DFT results

SiH2Cl2 on a GaN(10-10) slab terminated by one OH per top Ga atom and one H per top N atom, coverage 1.01 per nm², intact | r2SCAN+rVV10 (remark: at best metastable, as a reacted form is lower in r2SCAN+rVV10) | closest bonding distance of adsorbate Si to surface O 1.70 Å | d_min(H···Cl) for O-H···Cl hydrogen bonds donated by the surface 2.23 Å | largest change in Si-Cl bond length on adsorption 0.332 Å | largest change in Si-H bond length on adsorption -0.009 Å